{"formula": "a-InGaZnO4", "case": "O atom (neighbours Ga at 1.81 Å (which has 3 O), Zn at 1.95 Å (4 O), In at 2.05 Å (5 O); 3.09 Å from the defect) at an O vacancy (charge +1; the missing O was bonded to 1 In, 2 Ga and 1 Zn; nearest metals Ga at 1.8 Å, Zn at 2.1 Å, In at 2.3 Å, Ga at 2.3 Å and Ga at 3.4 Å)", "xc": "r2SCAN", "remark": "not checked against measurements; a learned potential made the glass; it may ionize in a larger cell; this form is never the stable one in HSE06", "one-third of the trace of the ¹⁷O hyperfine tensor [MHz]": -55.6, "smallest-magnitude principal value of the ¹⁷O hyperfine tensor [MHz]": -47.4, "¹⁷O hyperfine coupling A_yy (intermediate-magnitude principal value) [MHz]": -47.7, "¹⁷O hyperfine principal value (largest in magnitude) [MHz]": -71.5}